DFT results

reaction Ru(cod)(CO)3* → Ru(cyclo[CCH2CH2CHCHCH2CH2CH])(CO)3* + H* on Ru(0001) precovered with 7.5 O per nm², 1.59 nm² cell, cod: 1,5-cyclooctadiene
functional: harmonic transition-state theory on r2SCAN+rVV10//rev-vdW-DF2
remark: the same calculation in rev-vdW-DF2 missed its lab check on clean surfaces' barriers; may be too fast, as any rise to the separated fragments isn't counted
log10 of the reactive sticking probability at 300 °C, assuming no blocking by the layer: 0.0

MoCl₄* dissociation to MoCl₃* + Cl* on CH₃/Mo(321) with 7.2 CH₃ species/nm², surface cell area 1.11 nm²
functional: harmonic transition-state theory on rev-vdW-DF2
remark: this method missed its lab check on clean surfaces' barriers; the saddle has no imaginary mode on a rigid slab; the layer rearranges into a higher form than its reference, and a lower one may exist; the search may have missed a lower arrangement of the layer; may be too fast, as any rise to the separated fragments isn't counted
log10 of the reactive sticking probability at 300 °C, assuming no blocking by the layer: 0.0

splitting of surface-bound HCOOH into surface-bound HCOO and H on the iridium (111) surface already carrying 1.2 ethylcyclopentadienyl ligands per square nanometer, surface cell area 1.61 nm²
functional: harmonic transition-state theory on optB88-vdW//rev-vdW-DF2
remark: the same calculation in rev-vdW-DF2 missed its lab check on clean surfaces' barriers; any barrier to entering the layer is left out
log10 of the reactive sticking probability at 300 °C, assuming no blocking by the layer: 0.0

RhCl(CO)₂* dissociation to Rh(CO)₂* + Cl* on CO/Rh(211) with 7.5 CO species/nm², surface cell area 1.07 nm²
functional: harmonic transition-state theory on optB88-vdW//rev-vdW-DF2
remark: the same calculation in rev-vdW-DF2 missed its lab check on clean surfaces' barriers; any barrier to entering the layer is left out; may be too fast, as any rise to the separated fragments isn't counted
log10 of the reactive sticking probability at 300 °C, assuming no blocking by the layer: 0.0